First-principles data

When the neutral Sb_Cr defect in CuAl2-type CrSb₂ (I4/mcm) (supercell size: 24 atoms, chemical potential limit: Cr-rich) is calculated with PBE, the formation enthalpy is 1.4 eV.
In the lab, SiO2 (α-quartz, P3121) shows a band gap of 8.9 eV. When orthorhombic tridymite (SiO₂) (C222₁) is calculated with PBE+D3(BJ), the calculated band gap Eg is 5.6 eV.
When the (11-20) surface of Li2SnN2 (P-3m1) (6.5 Å film) is calculated with HSE06, the electron affinity is 3.2 eV.
When a (100) film of ZrO2 (about 9 Å thick, with Hf for the outermost Zr) is calculated with PBE, the valence band maximum below the vacuum level is 5.1 eV.